LDA run on trigonal ZnHgCdMgS4 (No. 143) (remark: doubtful: it includes the strain energy of another functional's geometry) finished: mixing energy relative to MgCd2ZnS4 and MgHg2ZnS4 in the P3m1 structure = -0.444 meV per atom
PET-OMat-S (machine-learned potential) run on rhombohedral Zn3CdMgS5 (No. 160) finished: bulk modulus B_0 = 61 GPa
PBE+D3(BJ) run on trigonal SbAlSe3 (No. 156), Ti_Sb, 25% Ti (remark: doubtful: the moment doesn't fit the electron count, so bands are partly filled on this k-mesh) finished: total magnetic moment per cell = 0.777 μ_B, largest local spin magnetic moment μ_spin = 0.695 μ_B
PBE+D3(BJ) run on trigonal ordered WS0.5Se1.5 (No. 156), neutral V_S, 24-atom cell finished: average outward breathing displacement of the defect's nearest neighbours = -0.046 Å, maximum atomic displacement in the host lattice = 0.054 Å